First-principles data

## Nb (Im-3m), Ar on Nb's site at the 1/2⟨111⟩ screw dislocation, Burgers vector 1/2⟨111⟩, line along ⟨111⟩, one defect per 8.5 Å of line
PBEsol results
shortest interatomic distance to Ar in the bulk crystal: 2.61 Å
net charge on the argon atom from Löwdin population analysis, in the bulk: 0.49 e

## Si (No. 227), interstitial Ar at the Frank partial of interstitial type, Burgers vector 1/3⟨111⟩, line along ⟨110⟩, fault plane (111), core structure: 5/7 ring, with every atom fourfold, one defect per 15.4 Å of line
r2SCAN results
shortest interatomic distance to Ar at the core in charge state 0: 2.84 Å
net atomic charge of Ar at the dislocation core from Löwdin population analysis, charge state 0: 0.16 e
distance from the dislocation core center to the most stable site, q = 0: 2.7 Å
percentage excess in Voronoi volume, in the pristine core, at its preferred site in charge state 0: 6.4 %